First-principles data

At the rev-vdW-DF2 level, La5Ge3 (P63/mcm, No. 193) shows a site-resolved spin magnetic moment of La of 0.00 μB.
At the r2SCAN+rVV10 level, cubic Laves phase LaRu2 shows a site-resolved spin magnetic moment of La of 0.03 μB and a site-resolved spin magnetic moment of Ru of 0.18 μB.